1. 3C-silicon carbide, Ag-on-Si substitution, 3C polytype, charge -1, spin 1, about C3v symmetry, nucleus: C with 4 Si at 1.87 to 1.90 Å, 2.92 Å from the atom with the most spin, mean of 6 alike: HSE06 smallest-magnitude principal value of the ¹³C hyperfine tensor 6.30 MHz, principal ¹³C hyperfine coupling constant of intermediate magnitude 6.33 MHz, largest-magnitude principal value of the ¹³C hyperfine tensor 11.9 MHz, core-polarization contribution to the ¹³C isotropic hyperfine coupling constant -1.86 MHz
2. C (space group Fd-3m), B on C's site next to O on C's site, charge 0, spin 1/2, about Cs symmetry, nucleus: C with 3 C at 1.48 Å, with the most spin: HSE06 smallest-magnitude principal value of the ¹³C hyperfine tensor 77.3 MHz, principal ¹³C hyperfine coupling constant of intermediate magnitude 77.3 MHz, largest-magnitude principal value of the ¹³C hyperfine tensor 316 MHz, core-polarization contribution to the ¹³C isotropic hyperfine coupling constant -95.1 MHz
3. alpha-quartz silica (space group P3_221, No. 154), Na at an interstitial site next to a C-on-O substitution, charge 0, spin 1/2, about C1 symmetry, nucleus: C with 3 Si at 1.82 to 1.85 Å, part of the defect and with the most spin: HSE06 smallest-magnitude principal value of the ¹³C hyperfine tensor -5.63 MHz, principal ¹³C hyperfine coupling constant of intermediate magnitude -5.82 MHz, largest-magnitude principal value of the ¹³C hyperfine tensor 200 MHz, core-polarization contribution to the ¹³C isotropic hyperfine coupling constant -78.0 MHz